OFR2 run on Ta5V2 (R-3m, No. 166) finished: electronic DOS in a window of about ±0.2 eV centered on the Fermi energy = 1.472 states/eV per atom